DFT results

compound; symmetry; functional; remark; result
TaNb₂B₆; R-3m; LDA; -; formation enthalpy -0.78 eV per atom
Zr₂InAl; P4/mmm; HSE06; without LO-TO splitting; highest-frequency Γ mode without LO–TO splitting 303 cm^-1